Compound, Symmetry, Case, Method, Remark, Total magnetic moment per atom [μB/atom]
Cu1 Ni1 Pd1(110), "I4mm, #107", 5.6 Å thin film, vdW-DF-cx, -, 0.29
Au1 Co1 K2 O4(010), "Amm2, #38", 11.1 Å thin film, PBEsol, -, 0.25
Co1 Hf1 Rh1 Sc1(110), "F-43m, #216", 8.9 Å thin film, r2SCAN, -, 0.16
HfCrP, -, "(001) film, about 8 Å thick", PBEsol, -, 0.00
Co1 V1(110), "Pm-3m, #221", 8.1 Å thin film, N12, -, 0.49
U2N3, P-3m1, "(0001) surface, 5.7 Å film", HSEsol, -, 0.60
half-Heusler HoPdBi, -, -, PBEsol+SOC, -, 1.20
Cu2 Mg1 O6 Zn3, "P31m, #157", -, PBEsol, -, 0.16
dicobalt germanide(001), "P4/nmm, #129", 17.5 Å thin film, rev-vdW-DF2, -, 0.65
KLiRhF6, P312, "(11-20) surface, 7.8 Å film", GAM, -, 0.11
Ir4 Ni5(100), "I4/mmm, #139", 7.8 Å thin film, HSE06, -, 0.93
Co3 Fe1 Ga2(110), "P4/mmm, #123", 4.0 Å thin film, HSE06, -, 1.34
Ni1 Ti2 Zn5(100), "I4/mmm, #139", 7.7 Å thin film, r2SCAN, doubtful, 0.31
copper(II) hexafluorozirconate(100), "C2/m, #12", 8.6 Å thin film, mBEEF, -, 0.12
CrZn4Ir4, Cm, -, optB86b-vdW, -, 0.17
Ti2CuAl3, P63/mmc, -, MS1, -, 0.27
CoNi4Cu5, C2/m, -, HSE06, -, 0.53
B4 Co3 Fe2 Ni3, "Amm2, #38", -, PBEsol, -, 0.56
Al1 Mn2 W1, "Fm-3m, #225", -, r2SCAN, -, 0.93
Na2 O3 U1(010), "C2/m, #12", 5.1 Å thin film, PBEsol, -, 0.30
Co1 In1(10-10), "P6/mmm, #191", 10.4 Å thin film, HISS, -, 0.87
Co3TlInO8, Cm, -, HSE12, -, 0.08
B2 Fe5(100), "Cmmm, #65", 7.2 Å thin film, SOGGA, -, 1.59
Mg1 Mn1 Zn6(010), "Amm2, #38", 8.3 Å thin film, HSE06, -, 0.49